We ran r2SCAN+U on ScFeMgO4 (Imma, #74) and found that its mean spins with what they induce (Fe) is 5 μB.

When Gd4Se3S4 (C2/m, #12) is calculated with r2SCAN+rVV10, the mean spins with what they induce (Gd) is 7 μB.

When Cu2Sm2Ba4O9 (P-4n2, #118) is calculated with DFT (r2SCAN), the mean spins with what they induce (Cu) is 0.67 μB.

We ran DFT (r2SCAN) on CoMn (Imma, #74) and found that its mean spins with what they induce (Mn) is 3.58 μB and its mean spins with what they induce (Co) is 1.68 μB.

We ran r2SCAN+rVV10 on CrPSeS3 (C2/m, #12) and found that its mean spins with what they induce (Cr) is 3 μB.

When Al2CuLi3O6 (C2/m, #12) is calculated with DFT (r2SCAN), the mean spins with what they induce (Cu) is 2 μB.

When LaScZn2 (P4/mmm) is calculated with DFT (r2SCAN), the mean spins with what they induce (La) is 0.50 μB.

When FeInF6 (R-3) is calculated with r2SCAN+U, the mean spins with what they induce (Fe) is 5 μB.

We ran DFT (r2SCAN) on Sn4Ti6Sc (R-3m, #166) and found that its mean spins with what they induce (Ti) is 1.06 μB.

We ran r2SCAN+U on CrB2O4 (C2/c) and found that its mean spins with what they induce (Cr) is 4 μB.

We ran DFT (r2SCAN) on Gd2(C2O4)(HPO3)2·4H2O (P-1) and found that its mean spins with what they induce (Gd) is 7 μB.

We ran r2SCAN+rVV10 on C14H28CoN2O16P4 (P-1, #2) and found that its mean spins with what they induce (Co) is 3 μB.

We ran DFT (r2SCAN) on IrLa2NaO6 (P21/c, #14) and found that its mean spins with what they induce (Ir) is 2 μB.

When Sc6RuSn2 (P-62m) is calculated with DFT (r2SCAN), the mean spins with what they induce (Ru) is 0.08 μB.

When VSr2S4 (P21/m, #11) is calculated with r2SCAN+rVV10 (remark: Some of its fitted couplings may be false, so none of these values can be relied on), the mean spins with what they induce (V) is 1 μB.

When Zr2CoNaF11 (C2/m, #12) is calculated with r2SCAN+U, the mean spins with what they induce (Co) is 3 μB.

We ran r2SCAN+U on BiNiO5As (P-1, #2) and found that its mean spins with what they induce (Ni) is 2 μB.

When TiHfMnO6 (P42nm, #102) is calculated with r2SCAN+U, the mean spins with what they induce (Mn) is 3 μB.

We ran DFT (r2SCAN) on MgCo2Ga2 (P4/m) (remark: With all its spins parallel, the crystal lies 49 meV per spin above this order in r2SCAN, which is far less than in the model. So its spins don't follow the model, and none of these values can be relied on) and found that its mean spins with what they induce (Co) is 1.04 μB.

When Rh2SrBa3O9 (P-3m1, #164) is calculated with DFT (r2SCAN), the mean spins with what they induce (Rh) is 1.99 μB.

We ran DFT (r2SCAN) on PdTl2F8 (C2/m, #12) and found that its mean spins with what they induce (Pd) is 2 μB.

We ran DFT (r2SCAN) on CaFe2P2 (I4/mmm) (remark: With all its spins parallel, the crystal lies 62 meV per spin above this order in r2SCAN, which is far less than in the model. So its spins don't follow the model, and none of these values can be relied on) and found that its mean spins with what they induce (Fe) is 2.21 μB.

When PtNiO2 (R-3m, #166) is calculated with DFT (r2SCAN), the mean spins with what they induce (Ni) is 1.01 μB.

We ran DFT (r2SCAN) on Ca2VO3 (P-3m1) and found that its mean spins with what they induce (V) is 2.83 μB.

When Gd3OsO7 (Amm2) is calculated with DFT (r2SCAN), the mean spins with what they induce (Os) is 3 μB.

When dittmarite-type NH4NiPO4·H2O is calculated with r2SCAN+U+rVV10, the mean spins with what they induce (Ni) is 2 μB.

We ran DFT (r2SCAN) on RhNiVNb (Pmmm, #47) (remark: With all its spins parallel, the crystal lies 23 meV per spin above this order in r2SCAN, which is far less than in the model. So its spins don't follow the model, and none of these values can be relied on) and found that its mean spins with what they induce (V) is 1.08 μB.

We ran DFT (r2SCAN) on RuMgBi2O6 (P21/c, #14) and found that its mean spins with what they induce (Ru) is 2 μB.

We ran r2SCAN+U on Li2Mg3MnO6 (C2/m) and found that its mean spins with what they induce (Mn) is 3 μB.

We ran DFT (r2SCAN) on OsBiPbO6 (P-31c, #163) and found that its mean spins with what they induce (Os) is 0.99 μB.

We ran r2SCAN+U+rVV10 on Sn2MnPbCl8 (P-1, #2) and found that its mean spins with what they induce (Mn) is 5 μB.

When CaReBr6 (R-3) is calculated with r2SCAN+rVV10, the mean spins with what they induce (Re) is 3 μB.